According to r²SCAN+rVV10, CuPd (R3̄m, rhombohedral) has a D(E) averaged from about 0.4 eV below to about 0.4 eV above E_F of 0.508 states/eV per atom. At the DFT (r2SCAN) level, neutral Cr on the Hf site (Cr_Hf) in Cr₃Hf₂W (R3̄m, rhombohedral) (supercell of 24 atoms) (remark: doubtful) shows a D(E) averaged from about 0.4 eV below to about 0.4 eV above E_F of 0.680 states/eV per atom, a total magnetic moment per cell of 0.074 μ_B, a largest on-site spin moment of 3.017 μ_B and a degree of spin polarisation around E_F of 11.72 %. At the SOGGA11 level, W replacing Sn (W_Sn) in IrSn (P3̄m1, trigonal) (substitution level 1/18) shows a D(E) averaged from about 0.4 eV below to about 0.4 eV above E_F of 0.410 states/eV per atom. According to hybrid DFT (HSE06), AsPd₅Pt (P4/mmm, tetragonal) has a D(E) averaged from about 0.4 eV below to about 0.4 eV above E_F of 0.448 states/eV per atom. At the hybrid DFT (HSE06) level, NiPd₂Sc₃ (P3̄m1, trigonal) shows a D(E) averaged from about 0.4 eV below to about 0.4 eV above E_F of 0.528 states/eV per atom. At the TPSS level, neutral O at an interstitial site (Oᵢ) in As₂BaLaPd₂ (P3̄m1, trigonal) (supercell of 24 atoms) shows a D(E) averaged from about 0.4 eV below to about 0.4 eV above E_F of 0.313 states/eV per atom. At the r²SCAN+D3(BJ)+SOC level, ZrTa3C4 (I4/mmm) shows a D(E) averaged from about 0.4 eV below to about 0.4 eV above E_F of 0.285 states/eV per atom. According to HSE06+D3(BJ), Sb₃Se₄ (R3̄m, rhombohedral) has a D(E) averaged from about 0.4 eV below to about 0.4 eV above E_F of 0.340 states/eV per atom. According to DFT (r2SCAN), a neutral Ru vacancy (Vac_Ru) (14-fold site) in Ru₃Si₂V (P4/mmm, tetragonal) (supercell of 24 atoms) has a D(E) averaged from about 0.4 eV below to about 0.4 eV above E_F of 0.416 states/eV per atom, a degree of spin polarisation around E_F of 29.49 %, a total magnetic moment per cell of 3.37 μ_B and a largest on-site spin moment of 0.914 μ_B. According to DFT (r2SCAN), Y4SiPSe2 (P2/m) has a D(E) averaged from about 0.4 eV below to about 0.4 eV above E_F of 0.238 states/eV per atom, a shear modulus (VRH average) of 53.75 GPa, a Hill-averaged Young's modulus of 131.3 GPa, a Poisson's ratio (Voigt–Reuss–Hill average) of 0.222, a longitudinal wave velocity of the polycrystalline aggregate of 5.526 km/s and a transverse acoustic velocity v_T in polycrystalline form of 3.305 km/s. According to r²SCAN+D3(BJ), a neutral N vacancy (V_N) (next to 6 Ta) in NNbTa (P3̄m1, trigonal) (supercell of 24 atoms) has a D(E) averaged from about 0.4 eV below to about 0.4 eV above E_F of 0.505 states/eV per atom. According to DFT (r2SCAN), Pd substituting for Pt in Y4Rh3Pt (P4/mmm) (1 in 4) has a D(E) averaged from about 0.4 eV below to about 0.4 eV above E_F of 0.468 states/eV per atom.